Q: What does r2SCAN meta-GGA give for S at the fcc Cu Σ27(115)[11̄0] symmetric tilt grain boundary (substituting for Cu 0.7 Å from the boundary plane, one solute atom per 1.00 nm²) (remark: this method missed its lab check)?
A: The E_seg relative to a substitutional site in bulk Cu (negative if bound) is -0.33 eV.